Computed values

Compound  Symmetry  Case  Theory  Result  experiment
Ba1 Cu1  Cmcm  -  r2SCAN+rVV10  D_calc 5.13 g/cm^3; energy relative to the most stable decomposition products 51 meV atom⁻¹; atomization energy per atom 3.14 eV atom⁻¹; DOS(E_F) 0.65 per eV per atom  -
Mn2 Ni1  I4/mmm  -  r2SCAN meta-GGA  D_calc 7.13 g/cm^3; energy relative to the most stable decomposition products 4 meV atom⁻¹; atomization energy per atom 3.90 eV atom⁻¹; DOS(E_F) 0.72 per eV per atom  -
titanium diphosphide (TiP2)  Pnma  -  r2SCAN meta-GGA  D_calc 4.28 g/cm^3; atomization energy per atom 4.70 eV atom⁻¹; DOS(E_F) 0.20 per eV per atom  TiP2 (phase not stated): density = 4.272 g/cm³ (X-ray)
Ge1 O3 Ti1  R-3  -  r2SCAN+U+rVV10  D_calc 4.05 g/cm^3; energy relative to the most stable decomposition products 119 meV atom⁻¹  -
half-Heusler TiFeSb  -  -  r2SCAN meta-GGA  D_calc 6.93 g/cm^3; energy relative to the most stable decomposition products 21 meV atom⁻¹; atomization energy per atom 4.31 eV atom⁻¹; DOS(E_F) 0.40 per eV per atom  -
Ag4 Al8 Ca1  I4/mmm  -  r2SCAN meta-GGA  D_calc 5.00 g/cm^3; energy relative to the most stable decomposition products 28 meV atom⁻¹; atomization energy per atom 3.38 eV atom⁻¹; DOS(E_F) 0.24 per eV per atom  -
Zn3Sb2  C2/m  -  r2SCAN meta-GGA  D_calc 5.76 g/cm^3; energy relative to the most stable decomposition products 4 meV atom⁻¹; atomization energy per atom 1.96 eV atom⁻¹; DOS(E_F) 0.01 per eV per atom  Zn3Sb2 (phase not stated): density = 6.3 g/cm³
Pd2GaSb  P21/m  no spin  r2SCAN meta-GGA  D_calc 9.34 g/cm^3; atomization energy per atom 3.89 eV atom⁻¹; DOS(E_F) 0.264 per eV per atom  -